## ErNbO2 in R-3m, rhombohedral
MACE-MPA-0 (machine-learned potential) results
polycrystalline shear modulus in the Voigt-Reuss-Hill approximation: 108.2 GPa
polycrystalline Young's modulus (Hill): 285.0 GPa
elastic stiffness coefficient c$_{11}$: 384.4 GPa
elastic stiffness coefficient c$_{12}$: 174.5 GPa
elastic stiffness coefficient c$_{13}$: 211.6 GPa
elastic stiffness coefficient c$_{33}$: 378.3 GPa

## Ga3Al5N8 in Cm, -1.5% biaxial strain in the (001) plane
HSE06@PBE results
calculated minimum direct energy gap: 4.723 eV

## NiRu in P4/mmm
DFT-PBEsol results
E$_{form}$: 0.16 eV per atom

## MoSi$_2$C$_3$ in Imm2
MACE-MPA-0 (machine-learned potential) results
V/N: 11.5 Å³/atom